Computed values

Calculations on those unreacted O-H bonds that were held in place (4 per cell) around the step O-H* + SiMe2(NMe2)2 → O-SiMe2(NMe2)* + HNMe2 on low-cristobalite SiO2(101) (single-silanol coverage: 4.9 nm⁻²) (cell covering 1.6 square nanometres) with finite-field PBEsol (remark: not checked against measurements; each bond is taken as a local mode) yield a total IR int. of their str. modes (before step, out-of-plane E-field) of 24 km/mol.
With r2SCAN, we obtain for Al on Y's site next to interstitial O in cubic Y2O3 [Ia-3] (charge 0, C1 symmetry, atom: the defect's Al, with 5 O as neighbours) an Einstein frequency along the stiffest axis (all other atoms fixed) of 445 1/cm, an Einstein wavenumber along the intermediate principal axis (all other atoms fixed) of 419 1/cm and an Einstein wavenumber along the softest principal axis (all other atoms fixed) of 332 1/cm.
Calculations on an O vacancy near the interface of SiO2 on the polar faces of 4H-SiC (depth 2.6 Å in a-SiO2 from interface 1, on Si-face 4H-SiC (0001)) with HSE06 (remark: one site in one model; a metastable level; the carrier is trapped on other atoms nearby; this method missed its lab check) yield a position of the +2/+1 charge transition level relative to the valence-band maximum of 4H-SiC of 1.13 eV and a position of the +1/0 charge transition level relative to the valence-band maximum of 4H-SiC of 0.14 eV.
With RPBE//rev-vdW-DF2, we obtain for SiF/Pt(111) (remark: the same calculation in rev-vdW-DF2 missed its lab check) a formation energy w.r.t. HF(g) + SiH4(g) + H2(g) of -2.96 eV.